First-principles data

Compound  Space group  Case  Theory  Computed E_gap [eV]
NbRuNiAl  I-4m2  at 2 GPa  HSE03+SOC  0.00
Ga5AlP4As2  P3m1  +2% uniaxial deformation along [11-20]  WC  0.34